Computed values

According to DFT (r2SCAN), a Ga atom (bonded to 4 O; 3.25 Å from the defect) at an O vacancy holding two H (charge 0; as two H on metals; the missing O was bonded to 3 Ga; nearest metals Ga at 1.9 Å, Ga at 1.9 Å, Ga at 2.1 Å, Ga at 3.1 Å and Ga at 3.6 Å) in amorphous In-Ga-O with In:Ga = 1:5 (remark: not checked against measurements; a learned potential made the glass; with the core hole its sign may differ) has an initial-state Ga 1s binding energy relative to the average for gallium in the defect-free film of -0.21 eV and a ΔE_B(Ga 1s, initial state) with respect to the same site in the defect-free cell of 0.04 eV.
According to DFT (r2SCAN), antimony on the arsenic sublattice at the Ga-core 30° Shockley partial dislocation in GaAs (gallium monoarsenide) (space group F4̄3m) (Burgers vector 1/6⟨112⟩, line along ⟨110⟩, glide plane (111), core structure: glide set, with its core atoms paired along the line, one defect per 16.0 Å of line) (remark: this method missed its lab check in Si) has a dislocation binding energy of the defect with charge 0, positive if attractive of 0.25 eV.
According to DFT (r2SCAN), a Zn atom (bonded to 3 O at 1.85 to 2.00 Å) in amorphous Ga-Zn-O with Ga:Zn = 1:2 (defect-free, melt-quenched sample 4) (remark: such values missed their lab check; a learned potential made the glass) has a ⁶⁷Zn C_Q of 51.1 MHz and an electric-field-gradient (EFG) asymmetry η of 0.68.
According to detailed balance with unit sticking on r2SCAN+rVV10//rev-vdW-DF2, PH3 adsorbed on Al-terminated Ni2Al3(10-11) (remark: the same calculation in rev-vdW-DF2 missed its lab check on binding energies) has a log₁₀ of the desorption rate coefficient in s⁻¹ at 200 °C of 7.6, a log₁₀ of the desorption rate coefficient in s⁻¹ at 300 °C of 8.8 and a log₁₀ of the desorption rate coefficient in s⁻¹ at 400 °C of 9.7.
According to DFT-PBEsol, the band of the antisymmetric Mo-N stretch of N bonded to C and three Mo (the higher in wavenumber of 2 such; one mode per cell) at the reacting site after the step NMe2* → NMe* + CH3* (earlier: NMe2 is adsorbed alone) on Mo(110) (clean) (in-plane cell area of 1.1 nm²) (remark: such values missed their lab check in r2SCAN+rVV10; the product may have lower forms) has a harmonic vibrational frequency of 398 cm^-1.
At the rev-vdW-DF2//r2SCAN+rVV10 level, the etch step (*Ge)2(*GeH)Ge(OH) + H2O(g) → (*Ge)(*GeH)Ge(OH)2 + *GeH (H2O breaking the Ge-Ge back bond) on Ge(100)-(2×1), with one H on each dimer atom (1.28 nm² cell) (remark: r2SCAN+rVV10 missed its lab check on barriers) shows an energy barrier from the adsorbed reactants to the transition state of 1.61 eV, an energy of the transition state with respect to the infinitely separated reactants of 1.14 eV and a back-reaction barrier of 0.67 eV.
According to r2SCAN+rVV10, a surface Hf atom (bonded to 6 O; 1.7 Å below the adsorbate-free surface's top heavy atom) beside reacted Hf(NMe2)4 (turned into C8H25HfN4 (with H from the slab, on N and O)) on monoclinic HfO₂(001) after amination, with bridge-bonded NH₂ at 3.8 nm⁻² and bridge-bonded OH at 3.8 nm⁻² (surface concentration Γ = 0.95 nm⁻²) (remark: the surface is metastable, as it has a lower form; other products may be lower) has a smallest bonded Hf–O distance of 1.97 Å and a length of the longest hafnium–oxygen bond of 2.32 Å.
According to r2SCAN ΔSCF, a Ta atom (bonded to 1 O at 2.08 Å, 5 N at 2.23 to 2.39 Å and 1 Ta at 2.75 Å; 2.9 Å from the defect's centre; in the electrode's outer plane) at H on O's site (1.9 Å into the amorphous HfO2 from the electrode's outer plane) in a stack of TaN(001)/a-HfO₂/TaN(001) stack with 4.8 extra O atoms per nm² (remark: atoms' shifts narrowly missed their lab check; one small model of the interface; the stack has a lower, rebuilt form; includes a wider rearrangement of the stack; atoms move off their sites) has an offset of the solid's Fermi-referenced Ta 4f binding energy from the vacuum-referenced Ta 4f ionization energy of gaseous TaF₅ of -11.97 eV and a Ta 4f binding energy shift with respect to the average peak position within the electrode without the defect of -0.11 eV.